| Crystal | Symmetry | System | Theory | EA [eV] |
|---|---|---|---|---|
| tetragonal SrBe2P2 | I4/mmm, #139 | (101) slab, 10.5 Å thin film | GGA-PBEsol | 4.12 |
| Hf2ZrSiC4 | P3m1 | (11-20) surface, 3.5 Å film | HSE12s | 2.43 |
| trigonal NaAgCdSe2 | P3m1, #156 | (11-20) slab, 6.5 Å thin film | HSE06 | 3.38 |
| rhombohedral Te2As2Se | R-3m, #166 | free-standing 2D crystal, 1L | r2SCAN+D3(BJ) | 3.98 |
| In3Al2N3P2 | Cm | (010) surface, 7.2 Å film | GGA-PBEsol | 4.29 |
| monoclinic AlB5N6 | C2, #5 | (100) slab, 4.0 Å thin film | r²SCAN | 5.97 |
| orthorhombic TlF (thallium(I) fluoride) | Pmmn, #59 | (010) slab, 13.3 Å thin film | HSE06 | 2.03 |
| orthorhombic ordered Hg0.5Zn0.5S | Pna21, #33 | (010) slab, 11.9 Å thin film | r²SCAN | 4.37 |
| orthorhombic SrCaHgP2 | Cmc21, #36 | (100) slab, 8.5 Å thin film | r2SCAN+D4 | 2.97 |
| monoclinic Ag3Cd2BiO6 | C2/m, #12 | (010) slab, 5.1 Å thin film | v2-sregTM | 4.79 |
| tetragonal ordered In0.5Ga0.5Te | I4/mcm, #140 | (101) slab, 10.4 Å thin film | HSE06 | 4.13 |
| monoclinic CdZnSeTe | Cc, #9 | (010) slab, 4.3 Å thin film | optB88-vdW | 3.43 |